Simulation summary

| Crystal | Space group | System | Theory | Remark | Result |
|---|---|---|---|---|---|
| NaAgZnSnS4 | I-4 | +3% biaxial strain in the (100) plane | DFT (r2SCAN) | - | average volume per atom 23.9 Å³/atom |
| BaAl2Ga2O7 | P63/m | at 6 GPa | DFT (r2SCAN) | - | reciprocal of the direction-averaged inverse hole effective mass 2.180 m₀ |
| Co3Pt2PdNi2 | Pmmm | +2.4% uniaxial strain along [001] | DFT (PBEsol) | - | net spin moment 1.02 μB per atom |
| MnNi2Al3 | P4/mmm | - | WC | doubtful: it includes the strain energy of another functional's geometry | ΔHf -0.52 eV/atom |